Computed values

We ran r²SCAN+U+rVV10 on cubic VTl₄Br₆ (Im-3m) and found that its formation energy from the elements is -0.95 eV per atom.
When tetragonal VScCs₂F₆ (I4/mmm) is calculated with r²SCAN+U, the formation energy from the elements is -3.25 eV per atom.
When tetragonal FeSr₂SbO₆ (I4/m) is calculated with r²SCAN+U, the formation energy from the elements is -2.46 eV per atom.
When monoclinic Eu₄PBr₅ (C2/m) is calculated with r²SCAN+rVV10, the formation energy from the elements is -2.10 eV per atom.
When orthorhombic potassium pyrosulfate (Imm2) is calculated with r²SCAN, the formation energy from the elements is -1.75 eV per atom. In the lab, K2S2O7 (C2/c) shows a formation enthalpy of -1986.6 kJ/mol (298 K).
When pyrochlore lutetium titanate is calculated with r²SCANh, the formation energy from the elements is -3.64 eV per atom.
We ran r²SCAN+rVV10 on trigonal Cs₂SiTeO₆ (P-31c) and found that its formation energy from the elements is -1.92 eV per atom.
When trigonal FeCuRb₂Cl₆ (P-3m1) is calculated with r²SCAN+rVV10, the formation energy from the elements is -1.57 eV per atom.
When triclinic Fe₇O₁₂ (P-1) is calculated with r²SCAN+U, the formation energy from the elements is -1.43 eV per atom.
When Cs3InCl6 (Fm-3m) is calculated with r²SCAN, the formation energy from the elements is -1.95 eV per atom.
We ran r²SCAN on trigonal Cs₂TeF₆ (P3m1) and found that its formation energy from the elements is -2.65 eV per atom.
We ran PBE on chalcopyrite-type zinc tin phosphide and found that its formation energy from the elements is -0.21 eV per atom. Experiment gives it a formation enthalpy of -86.6 kJ/mol.
We ran PBE on monoclinic VCaK₂Cl₆ (P2₁/c) and found that its formation energy from the elements is -1.90 eV per atom.
We ran HSE06 on tetragonal CoBiBa₂O₆ (I4/mmm) and found that its formation energy from the elements is -1.80 eV per atom.
When GdNi2Al3 (P6/mmm) is calculated with r²SCAN, the formation energy from the elements is -0.66 eV per atom.
We ran r²SCAN+rVV10 on Tl2Cu2O3 (C2/m) and found that its formation energy from the elements is -0.69 eV per atom.
When CsInSnTe4 (I-4) is calculated with r²SCAN+rVV10, the formation energy from the elements is -0.53 eV per atom.
We ran PBE on cubic CrCs₂I₆ (Fm-3m) and found that its formation energy from the elements is -0.86 eV per atom.
We ran r²SCANh on monoclinic AlZnNaN₂ (P2/m) and found that its formation energy from the elements is -0.72 eV per atom.
When tetragonal CrCs₂I₄Br (I4mm) is calculated with r²SCAN+U, the formation energy from the elements is -1.22 eV per atom.
When NaY(PO4)F (C2/m) is calculated with r²SCAN, the formation energy from the elements is -3.21 eV per atom.
When tetragonal Ru₄WLaGe₃ (I4mm) is calculated with r²SCAN, the formation energy from the elements is -0.47 eV per atom.
We ran r²SCAN on orthorhombic AlPt₂Gd (Pnma) and found that its formation energy from the elements is -1.20 eV per atom.
We ran r²SCAN+D4 on monoclinic SiTeS (P2₁/c) and found that its formation energy from the elements is -0.40 eV per atom.